formula & space group & case & functional & remark & result & lab value \\
\hline
TaNb2Ga & Cmmm & - & r2SCAN & - & bulk modulus 171 GPa & - \\
AlCdAgTe₃ & Cm, monoclinic & - & Boltzmann equation in r2SCAN+rVV10 & - & wave-like tunneling fraction of the lattice thermal conductivity at 300 K from the Boltzmann transport equation with r2SCAN 3.58 %; κph anisotropy ratio (max/min, 300 K, r2SCAN-BTE) 1.32; lattice contribution to the thermal conductivity along the least conducting axis at 300 K, calculated by solving the BTE with the r²SCAN functional 1.55 W/mK; average phonon linewidth-to-frequency ratio at 300 K from the Boltzmann transport equation with r2SCAN 3.27 %; directionally averaged lattice thermal conductivity κL at 300 K from the r2SCAN phonon BTE 1.74 W/mK & - \\
Ti₃MgN₄ & R-3m, rhombohedral & spin-orbit: if heavy & isotropic Eliashberg theory in r2SCAN & - & r2SCAN-based isotropic Migdal–Eliashberg critical temperature corrected for spin-orbit interaction where applicable 7.8 K & - \\
Bi₂Ti₄O₁₁ (bismuth tetratitanate) & C2/m, monoclinic & - & HSE06 & - & calculated min. direct gap 4.02 eV; density ρ 6.33 g/cc; decomposition energy ΔEd (compound minus competing phases) 2 meV atom⁻¹ & Bi2Ti4O11 (C2/c): density 6.1 g/cm³ (single crystal, pycnometric) \\
Ir₄RbSb₁₂ & Im-3, cubic & - & G₀W₀@r2SCAN & - & G0W0 electron lifetime at 2 eV 7.5 fs; inelastic mean free path of electrons at 2 eV from one-shot GW 2.9 nm; inelastic mean free path of electrons at 5 eV from one-shot GW 1.2 nm; τh at 2 eV (G₀W₀) 14.8 fs; hole IMFP at 2 eV (G0W0) 3.7 nm & - \\
Ta₃LaO₉ & Pnma, orthorhombic & - & HSE06 & - & calculated min. direct gap 4.36 eV; calculated band gap with SOC 4.32 eV; density ρ 8.68 g/cc; decomposition energy ΔEd (compound minus competing phases) 11 meV atom⁻¹ & Ta3LaO9 (perovskite): band gap 3.87 eV \\
TaSiAs & P4/nmm & - & r2SCAN & - & density ρ 9.77 g/cc; decomposition energy ΔEd (compound minus competing phases) -48 meV atom⁻¹; cohesive energy of the solid 5.71 eV per atom; N(EF) 0.24 per eV per atom & - \\
VGa₂O₄ & Imma, orthorhombic & - & r2SCAN+U+rVV10 & - & net magnetic moment μ 0.00 μ_B/atom & - \\
SnSi₇ & P-43m, cubic & wavelength: 580, thickness: 600, diameter: 10, bias: 0.5, gap: HSE06, bands: semilocal, shift: 0.28 & HSE06, with r2SCAN's spin-orbit correction and a shift set by hand & with an input set by hand & calculated photodiode band gap 0.94 eV & - \\
Ga₃InSb₄ & P-43m, cubic & - & HSE06 & - & calculated energy gap 0.53 eV & Ga0.75In0.25Sb (alloy, F-43m): band gap 0.5 eV (polycrystal, 300 K, electrical and optical) \\
Cu₂Sr₃Si₃ & Amm2, orthorhombic & - & PBEsol & - & atomic volume 24.9 A^3/atom & - \\
PtLa₂BaO₅ & P4/mbm, tetragonal & temperature: 300 & Boltzmann equation in PBEsol & - & PBEsol-BTE ⟨κ_lat⟩ at 300 K 2.36 W/mK; smallest principal value of the PBEsol BTE lattice thermal conductivity tensor at 300 K 2.32 W/mK; PBEsol-BTE phonon thermal conductivity anisotropy factor (maximum/minimum) at T = 300 K 1.05; phonon ⟨Γ/ω⟩ at 300 K (PBEsol, BTE) 3.25 %; fraction of lattice thermal conductivity due to wave-like tunneling at 300 K from the Boltzmann transport equation with PBEsol 18.42 % & - \\
Zr5Pt3 & P63/mcm & - & r2SCAN & - & density ρ 10.87 g/cc; decomposition energy ΔEd (compound minus competing phases) 17 meV atom⁻¹; cohesive energy of the solid 6.58 eV per atom; N(EF) 0.97 per eV per atom & - \\
NbNdCa₂O₆ & Pc, monoclinic & - & r2SCAN & - & highest principal lattice thermal conductivity (LTC) at 300 K from an r2SCAN phonon BTE calculation 1.69 W/mK & - \\
Cd₄TeSeS₂ & I-42m, tetragonal & - & strained cells' stresses (r2SCAN+rVV10) & - & longitudinal modulus CL as entered in AMSET 74 GPa & - \\
Sc₅Sb₄S & I4/mmm, tetragonal & - & r2SCAN & - & atomic volume 24.0 A^3/atom & - \\